Li$_{10}$B$_{14}$O$_{25}$Cl$_{2}$ in F23, conduction electrons by HSE06 + SOC → Seebeck coefficient at 900 K (doping 1e+18 per cm³) -656 μV/K, Seebeck coefficient at 900 K (doping 1e+19 per cm³) -457 μV/K, Seebeck coefficient at 900 K (doping 1e+20 per cm³) -259 μV/K, Seebeck coefficient at 900 K (doping 1e+21 per cm³) -56 μV/K